Computed values

formula, system, method, remark, closest nonbonded contact between adsorbate O and surface Ge [angstrom], largest adsorption-induced change in C-O bond length [angstrom]
adsorbed CO2 on the Si0.5Ge0.5(100)-2×1 surface with singly H-terminated dimers (one H per dimer atom), "coverage 0.82 per nm², intact", r2SCAN+rVV10, one random arrangement of the alloy, 3.50, 0.002